{"compound": "gaseous ReOF2", "system": "name: difluorooxorhenium", "method": "binary-encounter-Bethe (BEB) theory on Hartree-Fock orbitals with an ωB97M-V threshold", "remark": "not checked against measurements; Hartree-Fock's electronic state may differ from DFT's", "Maxwellian electron-impact ionization rate coefficient at Te = 2 eV [m³/s]": 9e-17, "Maxwellian electron-impact ionization rate coefficient at Te = 3 eV [m³/s]": 7.8e-16, "Maxwellian electron-impact ionization rate coefficient at Te = 5 eV [m³/s]": 5.8e-15, "Maxwellian electron-impact ionization rate coefficient at Te = 10 eV [m³/s]": 3.6e-14}
{"compound": "gaseous PdF2", "system": "name: palladium difluoride", "method": "binary-encounter-Bethe (BEB) theory on Hartree-Fock orbitals with an ωB97M-V threshold", "remark": "not checked against measurements; Hartree-Fock's electronic state may differ from DFT's; a ground state's spin is unsure", "Maxwellian electron-impact ionization rate coefficient at Te = 2 eV [m³/s]": 2.3e-17, "Maxwellian electron-impact ionization rate coefficient at Te = 3 eV [m³/s]": 3.3e-16, "Maxwellian electron-impact ionization rate coefficient at Te = 5 eV [m³/s]": 3.5e-15, "Maxwellian electron-impact ionization rate coefficient at Te = 10 eV [m³/s]": 2.7e-14}
{"compound": "gaseous RhCp(thf)", "system": "name: (cyclopentadienyl)(tetrahydrofuran)rhodium", "method": "binary-encounter-Bethe (BEB) theory on Hartree-Fock orbitals with an ωB97M-V threshold", "remark": "not checked against measurements; Hartree-Fock's electronic state may differ from DFT's", "Maxwellian electron-impact ionization rate coefficient at Te = 2 eV [m³/s]": 2.1e-15, "Maxwellian electron-impact ionization rate coefficient at Te = 3 eV [m³/s]": 1e-14, "Maxwellian electron-impact ionization rate coefficient at Te = 5 eV [m³/s]": 4.8e-14, "Maxwellian electron-impact ionization rate coefficient at Te = 10 eV [m³/s]": 2.1e-13}
{"compound": "gaseous Mo(NMe2)3", "system": "name: tris(dimethylamido)molybdenum", "method": "binary-encounter-Bethe (BEB) theory on Hartree-Fock orbitals with an ωB97M-V threshold", "remark": "not checked against measurements; Hartree-Fock's electronic state may differ from DFT's", "Maxwellian electron-impact ionization rate coefficient at Te = 2 eV [m³/s]": 1e-15, "Maxwellian electron-impact ionization rate coefficient at Te = 3 eV [m³/s]": 6.7e-15, "Maxwellian electron-impact ionization rate coefficient at Te = 5 eV [m³/s]": 3.9e-14, "Maxwellian electron-impact ionization rate coefficient at Te = 10 eV [m³/s]": 1.9e-13}
{"compound": "gaseous GeCl(OH)3", "system": "name: chlorotrihydroxygermane", "method": "binary-encounter-Bethe (BEB) theory on Hartree-Fock orbitals with an ωB97M-V threshold", "remark": "not checked against measurements", "Maxwellian electron-impact ionization rate coefficient at Te = 2 eV [m³/s]": 9.9e-17, "Maxwellian electron-impact ionization rate coefficient at Te = 3 eV [m³/s]": 1.1e-15, "Maxwellian electron-impact ionization rate coefficient at Te = 5 eV [m³/s]": 9.5e-15, "Maxwellian electron-impact ionization rate coefficient at Te = 10 eV [m³/s]": 5.9e-14}
{"compound": "gaseous Co(SiH3)(CO)4", "system": "name: tetracarbonyl(silyl)cobalt", "method": "binary-encounter-Bethe (BEB) theory on Hartree-Fock orbitals with an ωB97M-V threshold", "remark": "not checked against measurements; its ionization threshold is unsure; Hartree-Fock's electronic state may differ from DFT's", "Maxwellian electron-impact ionization rate coefficient at Te = 2 eV [m³/s]": 3.3e-16, "Maxwellian electron-impact ionization rate coefficient at Te = 3 eV [m³/s]": 2.4e-15, "Maxwellian electron-impact ionization rate coefficient at Te = 5 eV [m³/s]": 1.5e-14, "Maxwellian electron-impact ionization rate coefficient at Te = 10 eV [m³/s]": 8.8e-14}
{"compound": "gaseous FNO2", "system": "name: nitryl fluoride", "method": "binary-encounter-Bethe (BEB) theory on Hartree-Fock orbitals with an ωB97M-V threshold", "remark": "not checked against measurements", "Maxwellian electron-impact ionization rate coefficient at Te = 2 eV [m³/s]": 1.2e-17, "Maxwellian electron-impact ionization rate coefficient at Te = 3 eV [m³/s]": 1.9e-16, "Maxwellian electron-impact ionization rate coefficient at Te = 5 eV [m³/s]": 2.1e-15, "Maxwellian electron-impact ionization rate coefficient at Te = 10 eV [m³/s]": 1.8e-14}
{"compound": "gaseous Si(OMe)3(OPh)", "system": "name: trimethoxy(phenoxy)silane", "method": "binary-encounter-Bethe (BEB) theory on Hartree-Fock orbitals with an ωB97M-V threshold", "remark": "not checked against measurements", "Maxwellian electron-impact ionization rate coefficient at Te = 2 eV [m³/s]": 6.8e-16, "Maxwellian electron-impact ionization rate coefficient at Te = 3 eV [m³/s]": 4.9e-15, "Maxwellian electron-impact ionization rate coefficient at Te = 5 eV [m³/s]": 3.1e-14, "Maxwellian electron-impact ionization rate coefficient at Te = 10 eV [m³/s]": 1.7e-13}
{"compound": "gaseous Pt(O2CH)2", "system": "name: bis(formato)platinum", "method": "binary-encounter-Bethe (BEB) theory on Hartree-Fock orbitals with an ωB97M-V threshold", "remark": "not checked against measurements; Hartree-Fock's electronic state may differ from DFT's", "Maxwellian electron-impact ionization rate coefficient at Te = 2 eV [m³/s]": 1.9e-16, "Maxwellian electron-impact ionization rate coefficient at Te = 3 eV [m³/s]": 1.7e-15, "Maxwellian electron-impact ionization rate coefficient at Te = 5 eV [m³/s]": 1.3e-14, "Maxwellian electron-impact ionization rate coefficient at Te = 10 eV [m³/s]": 7.7e-14}
{"compound": "gaseous SiH(OMe)", "system": "name: hydrido(methoxo)silicon", "method": "binary-encounter-Bethe (BEB) theory on Hartree-Fock orbitals with an ωB97M-V threshold", "remark": "not checked against measurements", "Maxwellian electron-impact ionization rate coefficient at Te = 2 eV [m³/s]": 3.7e-16, "Maxwellian electron-impact ionization rate coefficient at Te = 3 eV [m³/s]": 2.4e-15, "Maxwellian electron-impact ionization rate coefficient at Te = 5 eV [m³/s]": 1.3e-14, "Maxwellian electron-impact ionization rate coefficient at Te = 10 eV [m³/s]": 6e-14}
{"compound": "gaseous ScH2", "system": "name: scandium dihydride", "method": "binary-encounter-Bethe (BEB) theory on Hartree-Fock orbitals with an ωB97M-V threshold", "remark": "not checked against measurements; Hartree-Fock's electronic state may differ from DFT's", "Maxwellian electron-impact ionization rate coefficient at Te = 2 eV [m³/s]": 7.1e-16, "Maxwellian electron-impact ionization rate coefficient at Te = 3 eV [m³/s]": 3.7e-15, "Maxwellian electron-impact ionization rate coefficient at Te = 5 eV [m³/s]": 1.6e-14, "Maxwellian electron-impact ionization rate coefficient at Te = 10 eV [m³/s]": 6e-14}
{"compound": "gaseous HO2", "system": "name: hydroperoxyl radical", "method": "binary-encounter-Bethe (BEB) theory on Hartree-Fock orbitals with an ωB97M-V threshold", "remark": "not checked against measurements", "Maxwellian electron-impact ionization rate coefficient at Te = 2 eV [m³/s]": 1.9e-17, "Maxwellian electron-impact ionization rate coefficient at Te = 3 eV [m³/s]": 2.3e-16, "Maxwellian electron-impact ionization rate coefficient at Te = 5 eV [m³/s]": 2e-15, "Maxwellian electron-impact ionization rate coefficient at Te = 10 eV [m³/s]": 1.4e-14}
{"compound": "gaseous GeCl2(NH2)2", "system": "name: diaminodichlorogermane", "method": "binary-encounter-Bethe (BEB) theory on Hartree-Fock orbitals with an ωB97M-V threshold", "remark": "not checked against measurements", "Maxwellian electron-impact ionization rate coefficient at Te = 2 eV [m³/s]": 2.5e-16, "Maxwellian electron-impact ionization rate coefficient at Te = 3 eV [m³/s]": 2.4e-15, "Maxwellian electron-impact ionization rate coefficient at Te = 5 eV [m³/s]": 1.7e-14, "Maxwellian electron-impact ionization rate coefficient at Te = 10 eV [m³/s]": 9.3e-14}
{"compound": "gaseous WO2(NH2)2", "system": "name: diamidodioxotungsten", "method": "binary-encounter-Bethe (BEB) theory on Hartree-Fock orbitals with an ωB97M-V threshold", "remark": "not checked against measurements; Hartree-Fock's electronic state may differ from DFT's", "Maxwellian electron-impact ionization rate coefficient at Te = 2 eV [m³/s]": 1.5e-16, "Maxwellian electron-impact ionization rate coefficient at Te = 3 eV [m³/s]": 1.4e-15, "Maxwellian electron-impact ionization rate coefficient at Te = 5 eV [m³/s]": 1.1e-14, "Maxwellian electron-impact ionization rate coefficient at Te = 10 eV [m³/s]": 6.5e-14}
{"compound": "gaseous BCl3(OMe2)", "system": "name: trichloro(dimethyl ether)boron", "method": "binary-encounter-Bethe (BEB) theory on Hartree-Fock orbitals with an ωB97M-V threshold", "remark": "not checked against measurements", "Maxwellian electron-impact ionization rate coefficient at Te = 2 eV [m³/s]": 2.9e-16, "Maxwellian electron-impact ionization rate coefficient at Te = 3 eV [m³/s]": 2.8e-15, "Maxwellian electron-impact ionization rate coefficient at Te = 5 eV [m³/s]": 2e-14, "Maxwellian electron-impact ionization rate coefficient at Te = 10 eV [m³/s]": 1.1e-13}
{"compound": "gaseous LuCl", "system": "name: lutetium monochloride", "method": "binary-encounter-Bethe (BEB) theory on Hartree-Fock orbitals with an ωB97M-V threshold", "remark": "not checked against measurements; Hartree-Fock's electronic state may differ from DFT's", "Maxwellian electron-impact ionization rate coefficient at Te = 2 eV [m³/s]": 1.1e-15, "Maxwellian electron-impact ionization rate coefficient at Te = 3 eV [m³/s]": 5.3e-15, "Maxwellian electron-impact ionization rate coefficient at Te = 5 eV [m³/s]": 2.2e-14, "Maxwellian electron-impact ionization rate coefficient at Te = 10 eV [m³/s]": 8.1e-14}
{"compound": "gaseous CuCp(CO)", "system": "name: carbonyl(cyclopentadienyl)copper", "method": "binary-encounter-Bethe (BEB) theory on Hartree-Fock orbitals with an ωB97M-V threshold", "remark": "not checked against measurements; Hartree-Fock's electronic state may differ from DFT's", "Maxwellian electron-impact ionization rate coefficient at Te = 2 eV [m³/s]": 8e-16, "Maxwellian electron-impact ionization rate coefficient at Te = 3 eV [m³/s]": 4.4e-15, "Maxwellian electron-impact ionization rate coefficient at Te = 5 eV [m³/s]": 2.2e-14, "Maxwellian electron-impact ionization rate coefficient at Te = 10 eV [m³/s]": 1e-13}
{"compound": "gaseous NHiPr", "system": "name: isopropylaminyl radical", "method": "binary-encounter-Bethe (BEB) theory on Hartree-Fock orbitals with an ωB97M-V threshold", "remark": "not checked against measurements; its ionization threshold is unsure", "Maxwellian electron-impact ionization rate coefficient at Te = 2 eV [m³/s]": 1.2e-16, "Maxwellian electron-impact ionization rate coefficient at Te = 3 eV [m³/s]": 1.2e-15, "Maxwellian electron-impact ionization rate coefficient at Te = 5 eV [m³/s]": 9.8e-15, "Maxwellian electron-impact ionization rate coefficient at Te = 10 eV [m³/s]": 5.9e-14}
{"compound": "gaseous W(NO)", "system": "name: nitrosyltungsten", "method": "binary-encounter-Bethe (BEB) theory on Hartree-Fock orbitals with an ωB97M-V threshold", "remark": "not checked against measurements; Hartree-Fock's electronic state may differ from DFT's; a ground state's spin is unsure; spin-contaminated", "Maxwellian electron-impact ionization rate coefficient at Te = 2 eV [m³/s]": 6.1e-16, "Maxwellian electron-impact ionization rate coefficient at Te = 3 eV [m³/s]": 3.7e-15, "Maxwellian electron-impact ionization rate coefficient at Te = 5 eV [m³/s]": 1.8e-14, "Maxwellian electron-impact ionization rate coefficient at Te = 10 eV [m³/s]": 7.4e-14}
{"compound": "gaseous Zr(NMe2)4", "system": "name: tetrakis(dimethylamido)zirconium (TDMAZ)", "method": "binary-encounter-Bethe (BEB) theory on Hartree-Fock orbitals with an ωB97M-V threshold", "remark": "not checked against measurements; Hartree-Fock's electronic state may differ from DFT's", "Maxwellian electron-impact ionization rate coefficient at Te = 2 eV [m³/s]": 1.6e-15, "Maxwellian electron-impact ionization rate coefficient at Te = 3 eV [m³/s]": 9.4e-15, "Maxwellian electron-impact ionization rate coefficient at Te = 5 eV [m³/s]": 5.1e-14, "Maxwellian electron-impact ionization rate coefficient at Te = 10 eV [m³/s]": 2.5e-13}
{"compound": "gaseous BF2(NH3)", "system": "name: amminedifluoroboron", "method": "binary-encounter-Bethe (BEB) theory on Hartree-Fock orbitals with an ωB97M-V threshold", "remark": "not checked against measurements", "Maxwellian electron-impact ionization rate coefficient at Te = 2 eV [m³/s]": 4.4e-16, "Maxwellian electron-impact ionization rate coefficient at Te = 3 eV [m³/s]": 2e-15, "Maxwellian electron-impact ionization rate coefficient at Te = 5 eV [m³/s]": 8.5e-15, "Maxwellian electron-impact ionization rate coefficient at Te = 10 eV [m³/s]": 3.9e-14}
{"compound": "gaseous Ru(PhEt)", "system": "name: (ethylbenzene)ruthenium", "method": "binary-encounter-Bethe (BEB) theory on Hartree-Fock orbitals with an ωB97M-V threshold", "remark": "not checked against measurements; Hartree-Fock's electronic state may differ from DFT's", "Maxwellian electron-impact ionization rate coefficient at Te = 2 eV [m³/s]": 2.1e-15, "Maxwellian electron-impact ionization rate coefficient at Te = 3 eV [m³/s]": 1e-14, "Maxwellian electron-impact ionization rate coefficient at Te = 5 eV [m³/s]": 4.8e-14, "Maxwellian electron-impact ionization rate coefficient at Te = 10 eV [m³/s]": 2e-13}
{"compound": "gaseous CF3OCF=CF2", "system": "name: perfluoro(methyl vinyl ether)", "method": "binary-encounter-Bethe (BEB) theory on Hartree-Fock orbitals with an ωB97M-V threshold", "remark": "not checked against measurements", "Maxwellian electron-impact ionization rate coefficient at Te = 2 eV [m³/s]": 6.6e-17, "Maxwellian electron-impact ionization rate coefficient at Te = 3 eV [m³/s]": 5.9e-16, "Maxwellian electron-impact ionization rate coefficient at Te = 5 eV [m³/s]": 5e-15, "Maxwellian electron-impact ionization rate coefficient at Te = 10 eV [m³/s]": 3.8e-14}
{"compound": "gaseous Ge(SH)3", "system": "name: tris(sulfanyl)germanium", "method": "binary-encounter-Bethe (BEB) theory on Hartree-Fock orbitals with an ωB97M-V threshold", "remark": "not checked against measurements", "Maxwellian electron-impact ionization rate coefficient at Te = 2 eV [m³/s]": 6.8e-16, "Maxwellian electron-impact ionization rate coefficient at Te = 3 eV [m³/s]": 4.7e-15, "Maxwellian electron-impact ionization rate coefficient at Te = 5 eV [m³/s]": 2.7e-14, "Maxwellian electron-impact ionization rate coefficient at Te = 10 eV [m³/s]": 1.2e-13}
{"compound": "gaseous Mo(NtBu)2Cl", "system": "name: bis(tert-butylimido)chloromolybdenum", "method": "binary-encounter-Bethe (BEB) theory on Hartree-Fock orbitals with an ωB97M-V threshold", "remark": "not checked against measurements; Hartree-Fock's electronic state may differ from DFT's", "Maxwellian electron-impact ionization rate coefficient at Te = 2 eV [m³/s]": 7.7e-16, "Maxwellian electron-impact ionization rate coefficient at Te = 3 eV [m³/s]": 5.8e-15, "Maxwellian electron-impact ionization rate coefficient at Te = 5 eV [m³/s]": 3.8e-14, "Maxwellian electron-impact ionization rate coefficient at Te = 10 eV [m³/s]": 2.1e-13}
{"compound": "gaseous In(SH)3", "system": "name: tris(sulfanyl)indium", "method": "binary-encounter-Bethe (BEB) theory on Hartree-Fock orbitals with an ωB97M-V threshold", "remark": "not checked against measurements", "Maxwellian electron-impact ionization rate coefficient at Te = 2 eV [m³/s]": 5.6e-16, "Maxwellian electron-impact ionization rate coefficient at Te = 3 eV [m³/s]": 4.4e-15, "Maxwellian electron-impact ionization rate coefficient at Te = 5 eV [m³/s]": 2.6e-14, "Maxwellian electron-impact ionization rate coefficient at Te = 10 eV [m³/s]": 1.2e-13}
{"compound": "gaseous i-C3F7I", "system": "name: heptafluoro-2-iodopropane", "method": "binary-encounter-Bethe (BEB) theory on Hartree-Fock orbitals with an ωB97M-V threshold", "remark": "not checked against measurements", "Maxwellian electron-impact ionization rate coefficient at Te = 2 eV [m³/s]": 2.6e-16, "Maxwellian electron-impact ionization rate coefficient at Te = 3 eV [m³/s]": 2.1e-15, "Maxwellian electron-impact ionization rate coefficient at Te = 5 eV [m³/s]": 1.3e-14, "Maxwellian electron-impact ionization rate coefficient at Te = 10 eV [m³/s]": 7.5e-14}
{"compound": "gaseous RhCp", "system": "name: (cyclopentadienyl)rhodium", "method": "binary-encounter-Bethe (BEB) theory on Hartree-Fock orbitals with an ωB97M-V threshold", "remark": "not checked against measurements; Hartree-Fock's electronic state may differ from DFT's", "Maxwellian electron-impact ionization rate coefficient at Te = 2 eV [m³/s]": 1.5e-15, "Maxwellian electron-impact ionization rate coefficient at Te = 3 eV [m³/s]": 7.4e-15, "Maxwellian electron-impact ionization rate coefficient at Te = 5 eV [m³/s]": 3.4e-14, "Maxwellian electron-impact ionization rate coefficient at Te = 10 eV [m³/s]": 1.4e-13}
{"compound": "gaseous CF3O", "system": "name: trifluoromethoxy radical", "method": "binary-encounter-Bethe (BEB) theory on Hartree-Fock orbitals with an ωB97M-V threshold", "remark": "not checked against measurements", "Maxwellian electron-impact ionization rate coefficient at Te = 2 eV [m³/s]": 5.5e-18, "Maxwellian electron-impact ionization rate coefficient at Te = 3 eV [m³/s]": 1.1e-16, "Maxwellian electron-impact ionization rate coefficient at Te = 5 eV [m³/s]": 1.6e-15, "Maxwellian electron-impact ionization rate coefficient at Te = 10 eV [m³/s]": 1.6e-14}
{"compound": "gaseous BF3(py)", "system": "name: trifluoro(pyridine)boron", "method": "binary-encounter-Bethe (BEB) theory on Hartree-Fock orbitals with an ωB97M-V threshold", "remark": "not checked against measurements", "Maxwellian electron-impact ionization rate coefficient at Te = 2 eV [m³/s]": 1.2e-16, "Maxwellian electron-impact ionization rate coefficient at Te = 3 eV [m³/s]": 1.3e-15, "Maxwellian electron-impact ionization rate coefficient at Te = 5 eV [m³/s]": 1.1e-14, "Maxwellian electron-impact ionization rate coefficient at Te = 10 eV [m³/s]": 7.1e-14}
{"compound": "gaseous ZrCp(NH2)", "system": "name: amido(cyclopentadienyl)zirconium", "method": "binary-encounter-Bethe (BEB) theory on Hartree-Fock orbitals with an ωB97M-V threshold", "remark": "not checked against measurements; Hartree-Fock's electronic state may differ from DFT's", "Maxwellian electron-impact ionization rate coefficient at Te = 2 eV [m³/s]": 2.5e-15, "Maxwellian electron-impact ionization rate coefficient at Te = 3 eV [m³/s]": 1.1e-14, "Maxwellian electron-impact ionization rate coefficient at Te = 5 eV [m³/s]": 4.4e-14, "Maxwellian electron-impact ionization rate coefficient at Te = 10 eV [m³/s]": 1.7e-13}
{"compound": "gaseous AlMe2(OSiH3)", "system": "name: dimethyl(siloxo)aluminium", "method": "binary-encounter-Bethe (BEB) theory on Hartree-Fock orbitals with an ωB97M-V threshold", "remark": "not checked against measurements", "Maxwellian electron-impact ionization rate coefficient at Te = 2 eV [m³/s]": 2.4e-16, "Maxwellian electron-impact ionization rate coefficient at Te = 3 eV [m³/s]": 2.3e-15, "Maxwellian electron-impact ionization rate coefficient at Te = 5 eV [m³/s]": 1.7e-14, "Maxwellian electron-impact ionization rate coefficient at Te = 10 eV [m³/s]": 9.4e-14}